Calculated properties

Crystal  Case  Theory  Remark  Result
a-InGaZnO4 model prepared by cooling at 3 K/ps  O atom (bonded to 2 Ga and 1 Zn at 1.86 to 2.00 Å), defect-free quenched configuration #8  r2SCAN meta-GGA  such values missed their lab check; a learned potential made the glass  quadrupole coupling C_Q of ¹⁷O 5.28 MHz; field-gradient asymmetry η 0.57
amorphous 2:1:2 indium-gallium-zinc oxide  O atom (bonded to 3 In and 1 Zn; 2.73 Å from the defect) at interstitial H (charge -1; as H on metal; nearest metals In at 1.9 Å, In at 2.0 Å, Zn at 3.1 Å, Zn at 3.2 Å and In at 3.3 Å)  LAK on r²SCAN geometries  such values missed their lab check; a learned potential made the glass; the structure isn't a minimum in HSE06; usually not the lowest form at this charge  quadrupole coupling C_Q of ¹⁷O 3.20 MHz
amorphous Ga2O3  O atom (bonded to 3 Ga; 3.46 Å from the defect) at interstitial H (charge -1; as a hydroxyl; nearest metals Ga at 2.4 Å, Ga at 2.6 Å, Ga at 2.7 Å, Ga at 2.8 Å and Ga at 2.9 Å)  HSE06 on r²SCAN geometries  such values missed their lab check; a learned potential made the glass; metals trap two of the electrons, and in HSE06 such forms are almost never as stable as charge +1; includes a lasting rearrangement of the glass  quadrupole coupling C_Q of ¹⁷O 6.44 MHz
amorphous In-Ga-Zn oxide (In:Ga:Zn = 1:1:4)  O atom (bonded to 2 In, 1 Ga and 1 Zn at 1.88 to 2.36 Å), defect-free, quenched sample 4  r²SCAN with semicore states  such values missed their lab check; a learned potential made the glass  quadrupole coupling C_Q of ¹⁷O 1.76 MHz
amorphous 1:3:6 indium-gallium-zinc oxide  O atom (of a hydroxyl; neighbours Zn at 1.98 Å (which has 4 O), In at 2.13 Å (5 O); H at 0.970 Å; 0.97 Å from the defect) at an O vacancy holding two H (charge +2; as one H on metal and a hydroxyl; the missing O was bonded to 1 Ga and 3 Zn; nearest metals Ga at 1.8 Å, Zn at 2.1 Å, Zn at 2.3 Å, Zn at 2.8 Å and Zn at 3.3 Å)  HSE06 on r²SCAN geometries  such values missed their lab check; a learned potential made the glass; the structure isn't a minimum in HSE06; the sign means little, as η is near 1  quadrupole coupling C_Q of ¹⁷O 7.56 MHz; field-gradient asymmetry η 0.87
a-GaZnO (Ga:Zn = 1:2)  O atom (bonded to 4 Zn; 3.15 Å from the defect) at an O vacancy holding two H (charge +2; as one H on metal and a hydroxyl; the missing O was bonded to 2 Ga and 1 Zn; nearest metals Ga at 1.8 Å, Ga at 1.9 Å, Zn at 2.3 Å, Zn at 2.7 Å and Zn at 3.6 Å)  r2SCAN meta-GGA  such values missed their lab check; a learned potential made the glass  quadrupole coupling C_Q of ¹⁷O -1.94 MHz; field-gradient asymmetry η 0.66
amorphous 5:1:3 indium-gallium-zinc oxide  O atom (bonded to 1 In, 1 Ga and 2 Zn; to 1 Ga and 2 Zn without the defect; 2.50 Å from the defect) at interstitial H (charge -1; as H on metal; nearest metals Zn at 1.7 Å, Zn at 1.8 Å, Zn at 1.9 Å, In at 3.3 Å and In at 3.3 Å)  r2SCAN meta-GGA  such values missed their lab check; a learned potential made the glass; usually not the lowest form at this charge  quadrupole coupling C_Q of ¹⁷O 3.06 MHz; field-gradient asymmetry η 0.22
amorphous In-Ga-Zn oxide (In:Ga:Zn = 2:1:1)  O atom (bonded to 2 In and 1 Ga; 3.89 Å from the defect) at interstitial H (charge -1; as a hydroxyl; nearest metals In at 2.5 Å, In at 2.7 Å, Zn at 2.8 Å, Zn at 2.8 Å and In at 2.9 Å)  HSE06 on r²SCAN geometries  such values missed their lab check; a learned potential made the glass; the structure isn't a minimum in HSE06; metals trap two of the electrons, and in HSE06 such forms are almost never as stable as charge +1; includes a lasting rearrangement of the glass  quadrupole coupling C_Q of ¹⁷O 5.67 MHz
amorphous 4:2:3 indium-gallium-zinc oxide  O atom (bonded to 2 In and 2 Zn; 3.59 Å from the defect) at an O vacancy holding one H (charge +1; as H on metal; the missing O was bonded to 1 In, 1 Ga and 1 Zn; nearest metals Ga at 1.8 Å, In at 2.1 Å, Zn at 2.4 Å, In at 3.2 Å and Zn at 3.3 Å)  HSE06 on r²SCAN geometries  such values missed their lab check; a learned potential made the glass  quadrupole coupling C_Q of ¹⁷O 2.65 MHz
amorphous 3:1:2 indium-gallium-zinc oxide  O atom (bonded to 3 In and 1 Zn at 2.09 to 2.31 Å), defect-free quenched configuration #7  r²SCAN with semicore states  such values missed their lab check; a learned potential made the glass  quadrupole coupling C_Q of ¹⁷O -2.17 MHz
amorphous 3:1:1 indium-gallium-zinc oxide  O atom (bonded to 3 In and 1 Ga; 2.86 Å from the defect) at an O vacancy holding one H (charge +1; as H on metal; the missing O was bonded to 3 In; nearest metals In at 2.1 Å, In at 2.1 Å, In at 2.1 Å, Ga at 3.5 Å and In at 3.8 Å)  HSE06 on r²SCAN geometries  such values missed their lab check; a learned potential made the glass  quadrupole coupling C_Q of ¹⁷O -3.07 MHz
amorphous 10:1:1 indium-gallium-zinc oxide  O atom (bonded to 3 In and 1 Zn; to 3 In without the defect; 2.09 Å from the defect) at an O vacancy holding two H (charge 0; as two H on metals; the missing O was bonded to 3 In and 1 Zn; nearest metals In at 2.1 Å, In at 2.2 Å, Zn at 2.3 Å, In at 3.1 Å and In at 3.2 Å)  LAK on r²SCAN geometries  such values missed their lab check; a learned potential made the glass  quadrupole coupling C_Q of ¹⁷O 1.98 MHz
amorphous In-Ga-Zn oxide (In:Ga:Zn = 1:3:2)  O atom (bonded to 1 In and 2 Ga; 2.67 Å from the defect) at an O vacancy holding one H (charge +1; as H on metal; the missing O was bonded to 1 In and 3 Ga; nearest metals Ga at 1.6 Å, Ga at 2.3 Å, In at 2.4 Å, Ga at 2.5 Å and Ga at 3.1 Å)  r2SCAN meta-GGA  such values missed their lab check; a learned potential made the glass  quadrupole coupling C_Q of ¹⁷O 5.13 MHz; field-gradient asymmetry η 0.18
amorphous 1:1:2 indium-gallium-zinc oxide  O atom (bonded to 4 Zn; 3.34 Å from the defect) at an O vacancy (charge 0; the missing O was bonded to 2 In and 2 Zn; nearest metals Zn at 1.7 Å, In at 1.8 Å, In at 2.5 Å, Zn at 2.6 Å and Zn at 3.5 Å)  LAK on r²SCAN geometries  such values missed their lab check; a learned potential made the glass  quadrupole coupling C_Q of ¹⁷O 1.44 MHz
a-InZnO (In:Zn = 1:1)  O atom (bonded to 4 In; 2.88 Å from the defect) at an O vacancy holding one H (charge +1; as H on metal; the missing O was bonded to 4 In; nearest metals In at 2.1 Å, In at 2.1 Å, In at 2.4 Å, In at 2.5 Å and In at 3.6 Å)  HSE06 on r²SCAN geometries  such values missed their lab check; a learned potential made the glass  quadrupole coupling C_Q of ¹⁷O 1.58 MHz
amorphous 1:4:1 indium-gallium-zinc oxide  O atom (bonded to 1 In and 2 Ga at 1.83 to 2.02 Å), defect-free quenched configuration #1  LAK on r²SCAN geometries  such values missed their lab check; a learned potential made the glass  quadrupole coupling C_Q of ¹⁷O 4.77 MHz